First-principles data

1. PtSSe (S/Pt/Se, bottom to top) atop monolayer PtSe₂, AbC AcB stacking, stacking listed bottom to top, anions in uppercase, layers strained to a common in-plane lattice constant: HSE06 on r2SCAN+rVV10 geometries (remark: not checked against measurements) valence band maximum relative to the vacuum above (at 0.24 of the way from Γ to K) -5.185 eV, share of the valence band maximum on layer 1 from the bottom 67 %, share of the valence band maximum on layer 2 from the bottom 33 %, conduction band minimum relative to the vacuum above (at 0.50 of the way from Γ to M) -3.999 eV, share of the conduction band minimum on layer 1 from the bottom 20 %, share of the conduction band minimum on layer 2 from the bottom 80 %
2. AbC BcA-stacked parallel MgCl₂-on-SnS₂ heterobilayer, stacking listed bottom to top, anions in uppercase, layers strained to a common in-plane lattice constant: r2SCAN+rVV10 (remark: not checked against measurements) valence band maximum relative to the vacuum above (at 0.28 of the way from Γ to M) -7.014 eV, share of the valence band maximum on layer 1 from the bottom 100 %, share of the valence band maximum on layer 2 from the bottom 0.00 %, conduction band minimum relative to the vacuum above (at M) -5.082 eV, share of the conduction band minimum on layer 1 from the bottom 100 %, share of the conduction band minimum on layer 2 from the bottom 0.00 %
3. bilayer of H-MoSTe (Te-Mo-S from the bottom) on H-MoSTe (S-Mo-Te from the bottom) in AbA CbC stacking, atomic planes listed from the bottom, A/B/C for anions and a/b/c for cations: rev-vdW-DF2 with spin-orbit coupling (remark: not checked against measurements) valence band maximum relative to the vacuum above (at Γ) -6.105 eV, share of the valence band maximum on layer 1 from the bottom 50 %, share of the valence band maximum on layer 2 from the bottom 50 %, conduction band minimum relative to the vacuum above (at 0.59 of the way from Γ to K) -5.147 eV, share of the conduction band minimum on layer 1 from the bottom 50 %, share of the conduction band minimum on layer 2 from the bottom 50 %
4. bilayer of one GaSe-type AlS layer on one polar α-In₂Se₃-type Ga₂S₃ layer, 1×1 over 1×1 cells, lattice matched by straining the polar layer, polar layer's dipole directed away from GaSe-type AlS at its sixfold side: optB86b-vdW (remark: not checked against measurements) valence band maximum relative to the vacuum above -6.317 eV, conduction band minimum relative to the vacuum above -5.048 eV
5. 2D Al₂Te₃ monolayer of the α-In₂Se₃ structure type, relaxed starting from the polar arrangement, bottom metal 4-fold, top metal 6-fold coordinated: r2SCAN+rVV10 (remark: not checked against measurements) valence band maximum relative to the vacuum above (at 0.26 of the way from Γ to M) -5.857 eV, conduction band minimum relative to the vacuum above (at M) -4.680 eV
6. ZrSSe (Se-Zr-S from the top) on GaSe in the AbbA CaB stacking, stacking listed bottom to top, anions in uppercase, layers strained to a common in-plane lattice constant: rev-vdW-DF2 (remark: not checked against measurements) valence band maximum relative to the vacuum above -5.989 eV, conduction band minimum relative to the vacuum above -5.369 eV
7. AbC BcA-stacked parallel CdCl₂-on-ZrSe₂ heterobilayer, stacking listed bottom to top, anions in uppercase, layers strained to a common in-plane lattice constant: HSE06 on r2SCAN+rVV10 geometries (remark: not checked against measurements) valence band maximum relative to the vacuum above (at Γ) -6.185 eV, share of the valence band maximum on layer 1 from the bottom 100 %, share of the valence band maximum on layer 2 from the bottom 0.00 %, conduction band minimum relative to the vacuum above (at M) -4.967 eV, share of the conduction band minimum on layer 1 from the bottom 100 %, share of the conduction band minimum on layer 2 from the bottom 0.00 %
8. CuInP₂S₆-type monolayer of CuYP₂S₆, relaxed from a polar start, dipole up: r2SCAN+rVV10 (remark: not checked against measurements; another form is lower than the polar one) valence band maximum relative to the vacuum above (at Γ) -6.190 eV, conduction band minimum relative to the vacuum above (at K) -3.929 eV